Simulation summary

compound	symmetry	case	method	remark	result	expt.
L12 PtNi3	Pm-3m	+1.5% biaxial strain in the (001) plane, other dimensions held	DFT (PBEsol)	-	net magnetic moment 0.6 μB per atom	unstrained PtNi3 (Cu3Au type, Pm-3m): saturation moment per atom 0.415 μB (0 K, ordered state)
SnSiGe₂	R3m	-	rSCAN	-	density of states within about 0.2 eV of the Fermi level 0.022 states/eV per atom	-
PtAg3	Pm-3m	-	r²SCAN+SOC	-	formation energy 0.0 eV per atom	-
SO₃	P2₁/c	under biaxial strain of +2% in the (010) plane	evGW@r²SCAN	-	calculated smallest direct gap 10.47 eV	-
GaInSe₂	R3m	-	DFT (r2SCAN)	-	volume 25 Å³ per atom	-
Ga₂AsN	Cm	-	PET-OMAD-S (machine-learned potential)	-	formation energy -0.3 eV per atom	-
YScGa₂N₄	P4mm	cell parameters taken from YScIn₂N₄	DFT (r2SCAN)	without LO-TO splitting	highest zone-center phonon frequency 711 cm⁻¹	-
SiGe₂	Pnnm	-	PET-OMat-S (machine-learned potential)	without LO-TO splitting	highest zone-center phonon frequency 284 cm⁻¹	-